Calculated properties

compound & symmetry & method & result \\
\hline
kagome FeSn (20-21) surface & - & DFT-r2SCAN & surface energy per unit area 1.11 J m⁻² \\
MgZrSnO4 & C2/m, no. 12 & r2SCAN+rVV10 & formation energy per atom -2.79 eV/atom \\
Sr2Mo2O5 & Cmmm, no. 65 & DFT-r2SCAN & cell volume per atom 13.1 Å³ per atom \\
BiPO4 (110) surface & C2/c, no. 15 & DFT-r2SCAN & surface energy per unit area 0.56 J m⁻² \\